Simulation summary

1. amorphous InGaZnO4, O atom (neighbours Zn at 1.94 Å (which has 4 O), In at 2.14 Å (5 O), In at 2.14 Å (5 O), In at 2.34 Å (7 O)), defect-free, quenched sample 7: HSE06 ΔSCF on r2SCAN geometries (remark: not checked against measurements; a learned potential made the glass) O 1s chemical shift in binding energy, referenced to the average of all O sites in the defect-free film -0.25 eV